Simulation summary

The initial uptake of tricarbonyl(2,3-dimethylbutadiene)ruthenium with no inhibitor on bare WC(0001), ending in W versus methylated amorphous SiO2 (a model of SiOCH), with 2.8 Si-CH3 and 1.4 OH per nm² (precursor pressure at the surface 10 Pa) was studied in transition-state theory on r²SCAN+rVV10 (no better than guessing on published processes) (remark: this method missed its lab check on sticking probabilities; first steps on ideal surfaces, not a film's selectivity; one patch of a glass that a learned potential made; the slab may have a lower form; this approach missed its lab check on selectivity; uptake on SiOCH may be too low; uptake on WC(0001) may be too high), where its log10 of the uptake rate ratio, WC(0001) versus SiOCH, 150 °C equals 13.3.